Hf2Si2O5N2 (amorphous), reaction Si-N + HCl → Si-Cl + H-N of one molecule with one Si-N bond, cleavage of one 1.75 Å bond selected for a low-lying TS, attacked Si coordinated to 2 O and 2 N, departing N to 3 Si at 110° and 120° relative to the cleaved bond by transition-state theory on r2SCAN+rVV10 (remark: not checked against measurements; a learned potential made the glass; other bonds change too; may be several orders of magnitude too high; the search is unsure in glasses with a metal; the attacked bond doesn't fully break; a higher saddle may lie on the way; no tunnelling or back reaction) => log10 of the reaction rate per bond in s⁻¹ at 25 °C, in equilibrium with the gas at 1 bar -17.4